EAM (force field) gives Ti2Co8CuNi [P-4m2] an enthalpy of mixing ΔH_mix from the F-43m end members TiCo4Cu and TiCo4Ni of -0.048 meV atom⁻¹.